An O atom (bonded to 3 In and 1 Zn; 1.71 Å from the defect) at an O vacancy holding two H (charge +2; as one H on metal and a hydroxyl; the missing O was bonded to 4 In; nearest metals In at 1.9 Å, In at 2.4 Å, In at 2.5 Å, In at 2.9 Å and Zn at 3.5 Å) in amorphous In-Zn oxide (In:Zn = 2:1) was studied in HSE06 on r²SCAN geometries (remark: such values missed their lab check; a learned potential made the glass; the sign means little, as η is near 1), where its C_Q (e²qQ/h) of ¹⁷O equals -1.61 MHz.
An O atom (neighbours Ga at 1.91 Å (which has 4 O), In at 2.15 Å (4 O), In at 2.23 Å (6 O), In at 2.30 Å (5 O); 2.61 Å from the defect) at an O vacancy with one H 2.6 Å away (charge -1; as H on metal; the missing O was bonded to 3 In and 1 Ga; the metals nearest to the vacant site are In at 1.7 Å, Ga at 2.2 Å, In at 2.2 Å, Ga at 2.5 Å and Ga at 3.5 Å) in indium gallium oxide (amorphous, 2 In per 1 Ga) was studied in HSE06 on r²SCAN geometries (remark: such values missed their lab check; a learned potential made the glass; metals trap two of the electrons, and in HSE06 such forms are almost never as stable as charge +1; the sign means little, as η is near 1), where its C_Q (e²qQ/h) of ¹⁷O equals 1.82 MHz and its quadrupolar asymmetry equals 1.
Within HSE06 on r²SCAN geometries, an O atom (bonded to 4 Zn; 2.90 Å from the defect) at interstitial H (charge -1; as a hydroxyl; nearest metals Zn at 2.2 Å, Zn at 2.3 Å, Zn at 2.3 Å, Zn at 2.4 Å and Zn at 2.5 Å) in gallium zinc oxide (amorphous, 1 Ga per 5 Zn) (remark: such values missed their lab check; a learned potential made the glass; it may ionize in a larger cell; metals trap two of the electrons, and in HSE06 such forms are almost never as stable as charge +1) is found to have a C_Q (e²qQ/h) of ¹⁷O of 3.11 MHz.
Within LAK on r²SCAN geometries, an O atom (bonded to 4 In; 3.78 Å from the defect) at an O vacancy holding one H (charge -1; as H on metal; the missing O was bonded to 1 In, 1 Ga and 1 Zn; nearest metals In at 1.7 Å, Ga at 1.8 Å, Ga at 2.7 Å, Ga at 3.1 Å and In at 3.7 Å) in amorphous indium gallium zinc oxide with an atomic ratio of In:Ga:Zn = 3:2:1 (remark: such values missed their lab check; a learned potential made the glass; metals trap two of the electrons, and in HSE06 such forms are almost never as stable as charge +1; includes a lasting rearrangement of the glass; the sign means little, as η is near 1) is found to have a C_Q (e²qQ/h) of ¹⁷O of -2.58 MHz.
Within LAK on r²SCAN geometries, an O atom (bonded to 4 In; 3.90 Å from the defect) at an O vacancy holding one H (charge -1; as H on metal; the missing O was bonded to 3 In and 1 Zn; nearest metals In at 2.1 Å, In at 2.1 Å, In at 2.4 Å, Zn at 2.4 Å and Zn at 3.0 Å) in amorphous InGaZnO4 (remark: such values missed their lab check; a learned potential made the glass; it may ionize in a larger cell; metals trap two of the electrons, and in HSE06 such forms are almost never as stable as charge +1) is found to have a C_Q (e²qQ/h) of ¹⁷O of 2.90 MHz.
An O atom (bonded to 3 In; 3.28 Å from the defect) at an O vacancy (charge 0; the missing O was bonded to 3 In and 1 Ga; nearest metals Ga at 1.6 Å, In at 2.1 Å, In at 2.3 Å, In at 2.6 Å and In at 3.2 Å) in indium gallium oxide (amorphous, 1 In per 1 Ga) was studied in LAK on r²SCAN geometries (remark: such values missed their lab check; a learned potential made the glass; the sign means little, as η is near 1), where its C_Q (e²qQ/h) of ¹⁷O equals -4.14 MHz.
Within HSE06 on r²SCAN geometries, an O atom (neighbours Ga at 1.83 Å (which has 4 O), Ga at 1.85 Å (4 O), In at 2.24 Å (5 O); 2.34 Å from the defect) at an O vacancy (charge +2; the missing O was bonded to 2 Ga and 1 Zn; nearest metals Ga at 2.1 Å, Ga at 2.4 Å, Ga at 2.8 Å, Ga at 3.0 Å and Zn at 3.2 Å) in amorphous In-Ga-Zn oxide (In:Ga:Zn = 1:4:1) (remark: such values missed their lab check; a learned potential made the glass) is found to have a C_Q (e²qQ/h) of ¹⁷O of 6.37 MHz and a quadrupolar asymmetry of 0.14.
An O atom (bonded to 1 In and 3 Ga; 2.81 Å from the defect) at interstitial H (charge +1; as a hydroxyl; nearest metals Ga at 2.4 Å, In at 2.6 Å, In at 2.7 Å, In at 2.9 Å and Ga at 3.1 Å) in indium gallium oxide (amorphous, 1 In per 2 Ga) was studied in r²SCAN (remark: such values missed their lab check; a learned potential made the glass), where its C_Q (e²qQ/h) of ¹⁷O equals -2.53 MHz and its quadrupolar asymmetry equals 0.81.
An O atom (bonded to 3 Ga and 1 Zn at 1.90 to 2.33 Å) in amorphous Ga-Zn oxide (Ga:Zn = 1:1) (defect-free, quenched sample 8) was studied in HSE06 on r²SCAN geometries (remark: such values missed their lab check; a learned potential made the glass), where its C_Q (e²qQ/h) of ¹⁷O equals -3.00 MHz.
An O atom (bonded to 1 In and 2 Ga; 3.81 Å from the defect) at interstitial H (charge +1; as a hydroxyl; nearest metals Ga at 2.3 Å, Zn at 2.5 Å, In at 2.6 Å, Ga at 3.0 Å and In at 3.2 Å) in amorphous In-Ga-Zn oxide (In:Ga:Zn = 2:3:1) was studied in HSE06 on r²SCAN geometries (remark: such values missed their lab check; a learned potential made the glass), where its C_Q (e²qQ/h) of ¹⁷O equals 5.65 MHz.
An O atom (bonded to 3 Ga; 3.60 Å from the defect) at an O vacancy holding one H (charge +1; as H on metal; the missing O was bonded to 2 Ga and 1 Zn; nearest metals Ga at 1.8 Å, Ga at 2.2 Å, Zn at 2.4 Å, Ga at 2.9 Å and Ga at 3.1 Å) in gallium zinc oxide (amorphous, 5 Ga per 1 Zn) was studied in LAK on r²SCAN geometries (remark: such values missed their lab check; a learned potential made the glass), where its C_Q (e²qQ/h) of ¹⁷O equals 5.58 MHz.
An O atom (bonded to 2 Ga at 1.77 to 1.79 Å) in amorphous Ga2O3 (defect-free, quenched sample 8) was studied in HSE06 on r²SCAN geometries (remark: such values missed their lab check; a learned potential made the glass), where its C_Q (e²qQ/h) of ¹⁷O equals -5.95 MHz.